First-principles data

HSE06 gives Cs2AgAuCd2Se4 (space group C2/m, #12) (remark: doubtful: it includes the strain energy of another functional's geometry) an enthalpy of mixing ΔH_mix from the Cmme end members CsAuCdSe2 and CsAgCdSe2 of -2.532 meV per atom.